With PBEsol, we obtain for Ti at the Σ13 (431) symmetric tilt grain boundary about [-111] in bcc Mo (solute coverage of one atom per 1.01 nm²) (remark: the same calculation in r2SCAN missed its lab check) an impurity segregation energy from substitutional solution in bulk molybdenum, energetically most favourable site (negative if bound) of -0.01 eV.